Compound  Space group  System  Functional  Result
SrMo2O7  P1  -  r2SCAN  theoretical energy gap 2.32 eV
Sr2InGaO5  Pnma  -  r2SCAN  volume 14.6 A^3/atom
CrOsO4  P2/c  -  r2SCAN+U  net spin moment 0.00 μB per atom
CdOI2  P-1  spin-paired calculation  r2SCAN+rVV10  volume 30.6 A^3/atom
Ni3ScF15  P63/mcm  -  r2SCAN  theoretical minimum vertical gap between the valence and conduction bands 1.00 eV
TlNiInI6  P4/nbm  -  r2SCAN+U  heat of formation -0.35 eV atom⁻¹
(100)-oriented ZnNiCr4Te8 surface  F-43m  -  r2SCAN  surface energy per unit area 0.47 J/m2
Cr2WSe5  P3m1  -  r2SCAN+rVV10  volume 20.4 A^3/atom
Be4AlO4N  P1  -  r2SCAN  volume 7.6 A^3/atom
HfMn2Be3  P6/mmm  -  r2SCAN  volume 12.3 A^3/atom
SiO2  Pnma  -  r2SCAN  net spin moment 0.00 μB per atom
KNaRu2O6  P4/mmm  (201) surface  r2SCAN  ionization energy 4.65 eV